Simulation summary

V2SnO5 (space group P63/mmc) was studied in r2SCAN+U+rVV10, where its volume per atom equals 11.1 Å³ per atom.

YMn4Al8 (space group I4/mmm) was studied in DFT (r2SCAN), where its volume per atom equals 15.5 Å³ per atom.

Within DFT (r2SCAN), BaCrHfO6 (space group P21) is found to have a volume per atom of 14.7 Å³ per atom.

Within DFT (r2SCAN), Fe3Co4Ga (space group Im-3m) is found to have a volume per atom of 11.5 Å³ per atom.